Computed values

Mg2ZnCl6 [C2/m] by r2SCAN+D3(BJ) => hole mass (harmonic mean over directions) 1.469 m_e
chalcopyrite CdSnAs2 (110) [I-42d, #122], 8.6 Å thick film by SCAN (remark: doubtful: it includes the strain energy of another functional's geometry) => surface energy 0.6 J/m2
4H-Ge (0001), film thickness: 20.0 Å, termination: H by DFT-LDA => surface energy relative to the bulk and H2 molecules 0.148 J/m²
Hf2SnGeO8 [I-4m2, #119] by GGA-PBE => lattice constant a 6.771 Å, lattice constant c 6.578 Å, density 7.447 g/cm³, mean distance to the nearest neighbour 1.904 Å, mean distance from Ge to its 4 nearest neighbours 1.778 Å
NbNO (100) [I41md, #109], 5.9 Å thick film by SCAN => electron affinity 4.9 eV
PbCdTe2 [R-3m] by optB88-vdW => computed gap between filled and empty levels 0.000 eV
AgCu2 [P-3m1], (10-10) surface, 11.7 Å film by GGA-PBEsol => surface energy 1.3 J/m2
HfZr2TiO8 [I-4], neutral O vacancy (4-fold site), 24-atom cell by HSEsol => computed widest gap near the Fermi level 2.959 eV, computed gap between filled and empty levels 1.574 eV
W3S5Te [Cm, #8] by PET-MAD-S 1.6+D3(BJ) (machine-learned potential) => energy of formation -0.8 eV/atom
Ti2Mo2CN [I-4m2], (100) surface, 8.4 Å film by r2SCAN+rVV10 => density of states within about 0.2 eV of the Fermi level 0.669 states/eV per atom
MgO [Fm-3m], (110) surface, 7.5 Å film by LDA (VWN) (remark: doubtful: it includes the strain energy of another functional's geometry) => surface energy 2.5 J/m2; vs lab value: MgO (Fm-3m): surface energy = 1.2 J/m² (298 K)
CsRbSiBrI5 (010) [Imm2, #44], 7.9 Å thick film by MS2 (remark: doubtful: it includes the strain energy of another functional's geometry) => surface energy 0.1 J/m2